Formula & Case & Method & Remark & Lattice thermal conductivity at 300 K with defect scattering from the mass difference only [W m-1 K-1] \\
\hline
4H-silicon carbide & scandium atom occupying a silicon lattice site (ScSi), 4H polytype, quasi-cubic (k) Si site, charge -1, no free-carrier scattering, 1e20 defects/cm³, averaged over directions & HSE06 (partly with r2SCAN force constants) + T-matrix and Boltzmann transport & the same calculation in r2SCAN missed its lab check on dopants that give free carriers; from a small supercell, whose images affect the defect strongly & 370 \\